PBEsol gives magnesium hafnium zirconium nitride (Mg3HfZr2N6) (C2/m) (remark: doubtful) a mean electron effective mass of 0.34 m_e.
PBEsol+D3(BJ) predicts that a 2D form of Sb2S2Te (R3m) (layer number N = 1) has a mean electron effective mass of 0.13 m_e.
r2SCAN gives Cs2RbK2LiBi2 (R3m) a mean electron effective mass of 0.15 m_e.
TASK predicts that cesium thallium arsenide (Cs2TlAs) (P21/m) has a mean electron effective mass of 0.67 m_e.
r²SCAN+SOC gives cesium potassium chloride (CsK2Cl3) (Immm) a mean electron effective mass of 0.45 m_e.
HISS predicts that a 2D form of WSSe (Pm) (2L) has a mean electron effective mass of 0.34 m_e.
r2SCAN gives Pb6Se5Te (C2/m) (remark: doubtful) a mean electron effective mass of 0.15 m_e.
r2SCAN gives BiSbS3 (C2/m) a mean electron effective mass of 0.24 m_e.
r2SCAN predicts that CaSrBa2P2O (Immm) has a mean electron effective mass of 0.26 m_e.
r2SCAN gives ordered In0.5GaAl0.5S3 (C2/c) a mean electron effective mass of 0.20 m_e.
BEEF-vdW predicts that ordered CuMg0.5Zn0.5P2O7 (C2) (remark: doubtful: the gap is so narrow that the bands may be inverted) has a mean electron effective mass of 1.67 m_e.
r²SCAN+D3(BJ) predicts that ScAgF4 (P21/c) has a mean electron effective mass of 0.64 m_e.